Calculated properties

Within DFT-r2SCAN, Zn₃MgSc₂ (space group P4/mmm) is found to have a rigidity modulus of 43 GPa and an E-modulus of 108 GPa.